DFT results

[DFT-LDA] cubic Al2PdRu (space group Fm-3m, No. 225): mean atomic volume = 13.2 Å³ per atom
[BLYP] cubic PPtRu (space group F-43m, No. 216): enthalpy of formation = -0.32 eV atom⁻¹
[PET-OMAD-S (machine-learned potential)] hexagonal ScTa5 (space group P-62m, No. 189): mean atomic volume = 18.5 Å³ per atom
[HSE03] monoclinic B2CoFe2 (space group P2/m, No. 10) (remark: doubtful: the cell isn't fully relaxed): mean atomic volume = 9.1 Å³ per atom
[DFT-LDA] orthorhombic HgP2 (space group Pna21, No. 33): calculated E_gap = 1.25 eV
[HSE06 hybrid DFT] tetragonal C2Cr2Sr (space group I4/mmm, No. 139), under biaxial strain of -1% in the (001) plane: magnetization M = 0.97 μB per atom
[r2SCAN meta-GGA] HfZrGe2O8 (space group I-4m2), -3% biaxial strain in the (100) plane (remark: without LO-TO splitting): highest optical phonon frequency at Γ = 988 cm-1
[HISS] monoclinic BaCaNi (space group P21/m, No. 11): frequency of the lowest Γ-point optical mode (negative values denote imaginary frequencies) = 49.98 cm-1
[r2SCAN+D3(BJ)] TaTiNb4Si4 (space group P4/m): mean atomic volume = 15.4 Å³ per atom
[WC] tetragonal Al3Ni4W (space group I4/mmm, No. 139): average DOS within approximately ±0.2 eV of the Fermi level = 0.525 states/eV per atom
[BLYP] CaPtAu2 (space group P4/mmm) (remark: without LO-TO splitting): highest optical phonon frequency at Γ = 195 cm-1
[DFT (PBEsol)] SrGaAlSe4 (space group P4/nbm): hole conductivity effective mass (directional harmonic mean) = 0.690 m0, G_VRH = 20.66 GPa, Hill Young's modulus EH = 51.44 GPa, elastic stiffness c11 = 53.26 GPa, elastic stiffness c12 = 20.38 GPa